{"compound": "AcCuPu2N4", "space_group": "Cmcm", "method": "r²SCAN", "absolute local spin moment on Pu including SOC [μ_B]": 3.49, "absolute local spin moment on N including SOC [μ_B]": 0.14, "net spin moment with SOC [μB per formula unit]": 7.70}
{"compound": "Ba4Co2S4I5", "space_group": "I4/m", "method": "r²SCAN+rVV10", "volume [Å³/atom]": 32.1}
{"compound": "BaZn2In2", "space_group": "P4/nmm", "method": "r²SCAN", "imaginary dielectric function ε2 (interband only) at 3 eV": 13, "imaginary dielectric function ε2 (interband only) at 5 eV": 4.4}
{"compound": "HfMoAl6", "space_group": "P4/mmm", "method": "r²SCAN", "bulk modulus B0 [GPa]": 131}
{"compound": "C15H19NO2", "space_group": "P-1", "method": "r²SCAN+rVV10", "formation energy per atom [eV per atom]": -0.15}
{"compound": "C13H10BrN3", "space_group": "P21", "method": "r²SCAN+rVV10", "minimum carbon–hydrogen bond distance d_min [angstrom]": 1.08, "minimum carbon–nitrogen bond distance d_min [angstrom]": 1.32, "distance between nearest nitrogen atoms [angstrom]": 1.35, "distance between nearest carbon atoms [angstrom]": 1.38, "minimum carbon–bromine bond distance d_min [angstrom]": 1.90}
{"compound": "C5H5F5O2Zn", "space_group": "P-1", "method": "r²SCAN+rVV10", "minimum hydrogen–carbon bond distance d_min [angstrom]": 1.09, "minimum carbon–oxygen bond distance d_min [angstrom]": 1.24, "minimum carbon–fluorine bond distance d_min [angstrom]": 1.33, "minimum zinc–carbon bond distance d_min [angstrom]": 1.94}
{"compound": "C9H9N3O2S2", "space_group": "P-1", "method": "r²SCAN+rVV10 shifted to the HSE06 gap", "direct absorption onset at α = 1 μm⁻¹ [eV]": 4.38, "computed absorption onset energy minus bandgap [eV]": 0.08, "direct absorption onset at α = 10 μm⁻¹ [eV]": 4.51, "α_dir(589 nm) [per μm]": 0.00, "limiting efficiency of a 0.5-micrometre-thick solar cell based on the direct absorption spectrum [%]": 0.0}
{"compound": "Sr2ZnAl", "space_group": "Amm2", "method": "r²SCAN", "average net Bader charge per Sr atom [e]": 1.25, "average net Bader charge per Zn atom [e]": -1.71, "average net Bader charge per Al atom [e]": -0.80}
{"compound": "NaLa2PtO6", "space_group": "P21/c", "method": "r²SCAN", "average net Bader charge per Na atom [e]": 0.86, "average net Bader charge per La atom [e]": 2.17, "average net Bader charge per Pt atom [e]": 1.74, "average net Bader charge per O atom [e]": -1.16}
{"compound": "Cs2TlSb2Cl9", "space_group": "P-3m1", "method": "r²SCAN+rVV10", "occupation n_5p per Cs atom": 6.0, "Cs 5p-band center vs. VBM (occupied states) [eV]": -7.69, "occupation n_6s per Tl atom": 2.0, "Tl 6s-band center vs. VBM (occupied states) [eV]": -4.95, "occupation n_6p per Tl atom": 0.5, "occupation n_5s per Sb atom": 1.9}
{"compound": "Cs2SrMnCl6", "space_group": "Fm-3m", "method": "r²SCAN+U+rVV10", "formation energy per atom [eV per atom]": -2.30}